Simulation summary

Fr2LiPmI6 [Fm-3m] was studied in r²SCAN+rVV10 shifted to the HSE06 gap, where its direct-transition absorption onset at α = 10 × 10⁴ cm⁻¹ equals 4.26 eV, its 589 nm absorption coefficient due to k-conserving transitions equals 0.00 per μm and its ideal solar conversion efficiency of a 0.5 micron thick PV cell without phonon-assisted absorption equals 0.0 %.